Computed values

| crystal | case | theory | remark | ¹¹⁵In quadrupole coupling C_Q (eQV_zz/h) [MHz] | EFG asymmetry parameter η |
|---|---|---|---|---|---|
| InGaZnO4 (amorphous) | In atom (neighbours O at 2.11, 2.12, 2.16, 2.18, 2.30 and 2.41 Å; nearest metal Ga at 3.00 Å; 2.46 Å from the defect) at interstitial H (charge +1; as a hydroxyl; nearest metals Zn at 2.3 Å, Zn at 2.5 Å, In at 2.5 Å, In at 2.6 Å and In at 2.8 Å) | DFT (r2SCAN) | such values missed their lab check, which had only other elements; a learned potential made the glass | -206 | 0.33 |